formula	space group	method	bulk modulus [GPa]
HgAlInSe4	I-4, tetragonal	DFT-PBEsol	32
phosphorus trichloride (PCl3)	P-1, triclinic	HSE06+D3(BJ)	7